Calculated properties

According to DFT-r2SCAN, ScGe2 (space group Cmcm) has an energy of the cheapest swap of two unlike atoms of 2.65 eV.
At the DFT-r2SCAN level, Gd2LuNi9 (space group R-3m) shows an energy of the cheapest swap of two unlike atoms of -0.18 eV.
At the DFT-r2SCAN level, Os3Si (space group P4/mmm) shows an energy of the cheapest swap of two unlike atoms of 1.95 eV.
According to r2SCAN+rVV10, Cs2AgNbSe4 (space group Fddd) (remark: another defect is cheaper) has an energy of the cheapest swap of two unlike atoms of 2.37 eV.
At the r2SCAN+rVV10 level, LaAu3Si2 (space group Cmcm) (elements: metals) shows an energy of the cheapest swap of two unlike atoms of 0.91 eV.
At the DFT-r2SCAN level, GaAlSb2 (space group I-42d) (elements: metals) shows an energy of the cheapest swap of two unlike atoms of -0.01 eV.
At the DFT-r2SCAN level, Ni6CuAl (space group P4/mmm) shows an energy of the cheapest swap of two unlike atoms of -0.05 eV.
At the DFT-r2SCAN level, LuCu4Al8 (space group I4/mmm) shows an energy of the cheapest swap of two unlike atoms of 0.48 eV.